Computed values

Calculations on glassy Zr₀.₇₁Al₀.₂₉O₁.₈₅₅ with r²SCAN with HSE06's shift (remark: a learned potential made the glass) yield a calculated Tauc gap of 5.28 eV and a refractive index at 633 nm of 2.080. With r²SCAN with HSE06's shift, we obtain for amorphous Nb59Zr41 oxide (remark: a learned potential made the glass) a calculated Tauc gap of 4.29 eV and a refractive index at 633 nm of 2.190. Calculations on glassy Ge₀.₁₅Se₀.₂₇S₀.₅₈ with r²SCAN with HSE06's shift (remark: a learned potential made the glass; this method failed a lab check: Tauc gap, between like materials) yield a calculated Tauc gap of 2.04 eV. With r²SCAN with HSE06's shift, we obtain for glassy Ga₀.₀₆Ge₀.₂₅Sb₀.₁₄Se₀.₅₅ (remark: a learned potential made the glass; this method failed a lab check: Tauc gap, between like materials) a calculated Tauc gap of 1.10 eV. With r²SCAN with HSE06's shift, we obtain for melt-quenched amorphous (PbO)0.545(Nb2O5)0.164(HfO2)0.242(Bi2O3)0.048 (remark: a learned potential made the glass) a calculated Tauc gap of 3.53 eV and a refractive index at 633 nm of 2.298. Calculations on glassy Hf₀.₇Si₀.₂₅La₀.₀₅O₁.₉₇₅ with r²SCAN with HSE06's shift (remark: a learned potential made the glass) yield a calculated Tauc gap of 5.72 eV and a refractive index at 633 nm of 1.929. Calculations on glassy Sn₀.₆₁In₀.₃₉O₁.₈ with r²SCAN with HSE06's shift (remark: a learned potential made the glass) yield a calculated Tauc gap of 2.07 eV and a refractive index at 633 nm of 2.118. Calculations on glassy Al₀.₄₅Si₀.₃₂Na₀.₂₃O₁.₄₃ with r²SCAN with HSE06's shift (remark: a learned potential made the glass) yield a calculated Tauc gap of 5.86 eV and a refractive index at 633 nm of 1.532.